First-principles data

At the r2SCAN on HSE06 geometries level, N$_{i}$-O$_{i}$ in c-Si (charge 0, spin 1/2, about Cs symmetry, nucleus: Si with 1 N at 1.72 Å and 2 Si at 2.29 Å, with the most spin) (remark: this charge is never the stable one) shows a spin density integrated over the atom's Voronoi cell of 0.417 electrons.